Calculated properties

formula	space group	functional	result
CaGe2VO7	C2, #5	r²SCAN+U	upper bound on the polarization switching barrier 365 meV/atom
HCl	Cmc21	r²SCAN+rVV10	upper bound on the polarization switching barrier 67.7 meV/atom; upper bound on the polar well depth 67.7 meV/atom; upper limit on the intrinsic ferroelectric switching field E_sw 23.1 MV/cm; energy of the nonpolar reference structure relative to the polar phase 67.7 meV/atom
tellurium disulfide (TeS2)	C2, #5	r²SCAN+rVV10	upper bound on the polarization switching barrier 27.2 meV/atom; upper bound on the polar well depth 27.2 meV/atom; upper limit on the intrinsic ferroelectric switching field E_sw 4.0 MV/cm; energy of the nonpolar reference structure relative to the polar phase 27.2 meV/atom
tellurium pentoxide (Te2O5)	P21, #4	DFT (r2SCAN)	upper bound on the polarization switching barrier 621 meV/atom; upper bound on the polar well depth 61.2 meV/atom; upper limit on the intrinsic ferroelectric switching field E_sw 638 MV/cm; energy of the nonpolar reference structure relative to the polar phase 61.2 meV/atom
Na6MnS4	P63mc	DFT (r2SCAN)	upper bound on the polarization switching barrier 66.7 meV/atom; upper bound on the polar well depth 66.7 meV/atom; energy of the nonpolar reference structure relative to the polar phase 66.7 meV/atom
LaYO4	Cm, #8	DFT (r2SCAN)	upper bound on the polarization switching barrier 169 meV/atom; upper bound on the polar well depth 94.1 meV/atom; energy of the nonpolar reference structure relative to the polar phase 94.1 meV/atom
Eu3FeO6 (europium iron oxide)	Cmc21, #36	r²SCAN+U	upper bound on the polarization switching barrier 187 meV/atom
MgNb4VO12 (magnesium niobium vanadium oxide)	P1, #1	r²SCAN+U	upper bound on the polarization switching barrier 981 meV/atom; upper bound on the polar well depth 151 meV/atom; upper limit on the intrinsic ferroelectric switching field E_sw 546 MV/cm; energy of the nonpolar reference structure relative to the polar phase 151 meV/atom
Bi4O4Se3	Amm2, #38	DFT (r2SCAN)	upper bound on the polarization switching barrier 4.6 meV/atom; upper bound on the polar well depth 4.6 meV/atom; upper limit on the intrinsic ferroelectric switching field E_sw 2.7 MV/cm; energy of the nonpolar reference structure relative to the polar phase 4.6 meV/atom
InAl7N8	Cm	DFT (r2SCAN)	upper bound on the polarization switching barrier 375 meV/atom; upper bound on the polar well depth 232 meV/atom; upper limit on the intrinsic ferroelectric switching field E_sw 155 MV/cm; energy of the nonpolar reference structure relative to the polar phase 375 meV/atom
BaSi6N8	Imm2, #44	DFT (r2SCAN)	upper bound on the polarization switching barrier 420 meV/atom; upper limit on the intrinsic ferroelectric switching field E_sw 79.1 MV/cm; energy of the nonpolar reference structure relative to the polar phase 420 meV/atom
hexagonal potassium fluorogermanate	P63mc, #186	DFT (r2SCAN)	upper bound on the polarization switching barrier 534 meV/atom; upper bound on the polar well depth 37.9 meV/atom; upper limit on the intrinsic ferroelectric switching field E_sw 170 MV/cm; energy of the nonpolar reference structure relative to the polar phase 534 meV/atom
NaPO3NH3	P63	DFT (r2SCAN)	upper bound on the polarization switching barrier 185 meV/atom; upper bound on the polar well depth 185 meV/atom; upper limit on the intrinsic ferroelectric switching field E_sw 132 MV/cm; energy of the nonpolar reference structure relative to the polar phase 185 meV/atom
MgCo2F6 (magnesium cobalt fluoride)	R3, #146	r²SCAN+U	upper bound on the polarization switching barrier 208 meV/atom
gallium orthotantalate (GaTaO4)	Pnc2, #30	DFT (r2SCAN)	upper bound on the polarization switching barrier 68.5 meV/atom; upper bound on the polar well depth 68.5 meV/atom; energy of the nonpolar reference structure relative to the polar phase 68.5 meV/atom
gamma-P3N5	Imm2	DFT (r2SCAN)	upper bound on the polarization switching barrier 103 meV/atom; upper bound on the polar well depth 22.6 meV/atom; upper limit on the intrinsic ferroelectric switching field E_sw 183 MV/cm; energy of the nonpolar reference structure relative to the polar phase 22.6 meV/atom
Eu4OCl6	P63mc, #186	r²SCAN+rVV10	upper bound on the polarization switching barrier 114 meV/atom; upper bound on the polar well depth 114 meV/atom; upper limit on the intrinsic ferroelectric switching field E_sw 261 MV/cm; energy of the nonpolar reference structure relative to the polar phase 114 meV/atom
CsMn2V2O7Cl	Pma2	r²SCAN+U	upper bound on the polarization switching barrier 130 meV/atom; energy of the nonpolar reference structure relative to the polar phase 20.5 meV/atom
alpha-WLa2O6	-	DFT (r2SCAN)	upper bound on the polarization switching barrier 58.2 meV/atom; upper bound on the polar well depth 58.2 meV/atom; energy of the nonpolar reference structure relative to the polar phase 58.2 meV/atom
InB3O6	C2	DFT (r2SCAN)	upper bound on the polarization switching barrier 610 meV/atom; upper limit on the intrinsic ferroelectric switching field E_sw 189 MV/cm; energy of the nonpolar reference structure relative to the polar phase 610 meV/atom
Sr2MgP2 (strontium magnesium phosphide)	Cmc21, #36	r²SCAN+rVV10	upper bound on the polarization switching barrier 104 meV/atom; upper bound on the polar well depth 104 meV/atom; upper limit on the intrinsic ferroelectric switching field E_sw 99.0 MV/cm; energy of the nonpolar reference structure relative to the polar phase 104 meV/atom
BaBiO2(NO3)	Cm	DFT (r2SCAN)	upper bound on the polarization switching barrier 649 meV/atom; upper limit on the intrinsic ferroelectric switching field E_sw 280 MV/cm; energy of the nonpolar reference structure relative to the polar phase 649 meV/atom
SrBaSi4O4N4	P1, #1	DFT (r2SCAN)	upper bound on the polarization switching barrier 383 meV/atom; upper bound on the polar well depth 82.1 meV/atom; upper limit on the intrinsic ferroelectric switching field E_sw 207 MV/cm; energy of the nonpolar reference structure relative to the polar phase 82.1 meV/atom
Nb2O5	C2	DFT (r2SCAN)	upper bound on the polarization switching barrier 86.6 meV/atom; upper bound on the polar well depth -287 meV/atom; energy of the nonpolar reference structure relative to the polar phase 86.6 meV/atom